[DFT (PBE)] rhombohedral Ni3O2 [#166]: volumetric mass density = 6.005 g/cm3, average distance from each atom to its closest neighbor = 1.789 Å, lattice parameter a = 5.837 Å, unit-cell parameter c = 5.851 Å, mean distance d_avg of the 6 nearest atoms from the O site = 2.363 Å
[DFT (PBEsol)] CrSi4NbN6 [P-3m1]: volumetric mass density = 5.259 g/cm3, average distance from each atom to its closest neighbor = 1.959 Å, lattice parameter a = 2.802 Å, unit-cell parameter c = 15.85 Å, mean distance d_avg of the 6 nearest atoms from the Si site = 1.950 Å